Computed values

r2SCAN gives tetragonal BeNiTa4 (I422) a net magnetic moment μ of 0.0 μB per atom.
r2SCAN predicts that CoC4N3 (R-3c) has a net magnetic moment μ of 0.2 μB per atom.
r2SCAN gives hexagonal OsRb2O4 (P63/mcm) a net magnetic moment μ of 0.0 μB per atom.
r2SCAN predicts that tetragonal Ag4TiLi5 (P4/nmm) has a net magnetic moment μ of 0.0 μB per atom.